Within HSE06 on r2SCAN geometries, an O atom (neighbours Ga at 1.75 Å (which has 3 O), Ga at 1.90 Å (4 O), Zn at 1.96 Å (4 O); 2.95 Å from the defect) at an O vacancy (charge +2; the missing O was bonded to 2 In and 1 Ga; nearest metals In at 2.4 Å, Ga at 2.5 Å, In at 2.6 Å, Ga at 3.2 Å and In at 3.4 Å) in InGaZnO$_4$ in a low-density amorphous state at 5.24 g/cm³ (remark: such values missed their lab check; a learned potential made the glass) is found to have a quadrupole coupling C_Q of ¹⁷O of -5.38 MHz and a field-gradient asymmetry η of 0.77.

Within ωB97M-V//ωB97X-D3(BJ), the gas-phase dissociation In(SiMe3)Cl2 → In(SiMe3)Cl + Cl (remark: not checked against measurements) is found to have a bond dissociation energy at 0 K of 4.01 eV.

Er-doped anatase TiO$_2$ with 2 Er substituting for Ti and 1 oxygen vacancy per 12 formula units (most stable configuration found, fully relaxed cell, P1 symmetry, ideal anatase axes with a ≤ b) was studied in r2SCAN+rVV10 (remark: not checked against measurements), where its lattice constant a equals 3.787 Å, its lattice constant b equals 3.858 Å, its lattice constant c equals 9.996 Å, its volume per formula unit equals 36.51 Å³ and its largest deviation of a cell angle from 90° equals 0.3 degrees.

Intact adsorbed AlEt3 on bare Mo(110) surface (surface concentration Γ = 0.89 nm⁻²) was studied in r2SCAN on r2SCAN+rVV10 geometries (remark: at best metastable, as a reacted form is lower), where its work function with the adsorbate equals 3.82 eV.

Within r2SCAN+rVV10, the reaction Si-O + NH3 → Si-NH2 + H-O of one molecule with one Si-O bond in bridged organosilica glass (SiCOH) with 25% CH$_2$ and 75% O bridges (simulated as Si$_{32}$C$_{16}$O$_{48}$H$_{32}$) (for cleavage of one 1.62 Å bond selected for a low transition-state energy, where the attacked Si has 4 O neighbors and the departing O has 2 Si neighbors, with an Si–O–Si angle of 162°) (remark: the glass is a bond-switching model) is found to have a zero-point correction to the energy of the molecule beside the bond before it reacts (relative to the free gas and the empty glass) of 0.13 eV, a zero-point correction to the transition-state energy (relative to the free gas and the empty glass) of 0.07 eV and a zero-point correction to the reaction energy (from the free gas and the empty glass) of 0.08 eV.

Within r²SCAN, an In atom (with a share of the trapped electrons; neighbours O at 2.08, 2.14, 2.23 and 2.28 Å; nearest metal In at 2.76 Å; 2.11 Å from the defect) at an O vacancy holding one H (charge -1; as H on metal; the missing O was bonded to 2 In and 1 Zn; nearest metals In at 1.6 Å, In at 2.1 Å, In at 2.2 Å, Zn at 2.6 Å and Zn at 3.1 Å) in In-Ga-Zn oxide (amorphous, 3:1:1 metal atomic ratio) (remark: not checked against measurements; a learned potential made the glass; it may ionize in a larger cell; metals trap two of the electrons, and in HSE06 such forms are almost never as stable as charge +1; without the cell's charged background, about 0.2 eV higher per unit of positive charge; with the core hole its sign may differ) is found to have an initial-state In 1s binding-energy shift (relative to its element's mean in the defect-free film) of 0.22 eV and an initial-state In 1s binding-energy shift (relative to the same atom without the defect) of 0.11 eV.

Substitutional hafnium on the silicon site next to an oxygen vacancy defect in alpha-quartz silicon dioxide in P3$_2$21 (charge +1, spin 1/2, about C1 symmetry, nucleus: O with 2 Si at 1.60 to 1.62 Å, 3.84 Å from the atom with the most spin) was studied in r2SCAN on HSE06 geometries (remark: this charge is never the stable one; in a test radical the isotropic part was over 25% off the all-electron value), where its isotropic ¹⁷O hyperfine coupling a equals -3.44 MHz and its axial ¹⁷O hyperfine coupling b (A∥ = a + 2b) equals -0.80 MHz.

Within r²SCAN, rhodium on a lattice site in germanium (total magnetic moment 0 μB for q = +1 and 1 μB for q = 0) (remark: such values missed their lab check) is found to have a relaxation energy (charge +1, from the geometry of charge 0) of 0.02 eV, a Huang Rhys factor (charge +1, from the geometry of charge 0) of 0.98, an effective phonon energy (charge +1, along the +1/0 configuration coordinate) of 20 meV, a relaxation energy (charge 0, from the geometry of charge +1) of 0.02 eV, a Huang Rhys factor (charge 0, from the geometry of charge +1) of 0.99 and an effective phonon energy (charge 0, along the +1/0 configuration coordinate) of 20 meV.